LDA run on MgPt2Al [I4/mmm, tetragonal], lattice fixed to that of MgPt2In finished: electronic DOS in a window of about ±0.2 eV centered on the Fermi energy = 0.248 states/eV per atom, mean Fermi velocity ⟨vF⟩ = 10.02 10⁵ m/s
HSE06 run on Ga4P3As [R-3m, rhombohedral] finished: electronic DOS in a window of about ±0.2 eV centered on the Fermi energy = 0.343 states/eV per atom
WC run on MgYAlSn2 [P3m1, trigonal], lattice fixed to that of MgYAlGe2 finished: electronic DOS in a window of about ±0.2 eV centered on the Fermi energy = 0.193 states/eV per atom
r2SCAN+SOC run on CdZrZn2 [P4/mmm, tetragonal], lattice fixed to that of MgZrZn2 finished: electronic DOS in a window of about ±0.2 eV centered on the Fermi energy = 0.394 states/eV per atom, mean Fermi velocity ⟨vF⟩ = 6.585 10⁵ m/s